Simulation summary

rev-vdW-DF2 gives the band of the Si-O stretch of OH bonded to Si (mixed with the bend of OH bonded to Si; motion of the slab's own bonds; the highest in wavenumber of 3 such; one mode per cell) at the reacting site after the step O-H* + SiMe3Cl → O-SiMe3* + HCl on a-SiO2 with 4.1 surface OH sites per nm² (simulation cell of 1.5 nm²) (remark: one small patch, and a learned potential made the glass; the product may have lower forms) an avg. bond length (stretching bonds) of 1.607 Å.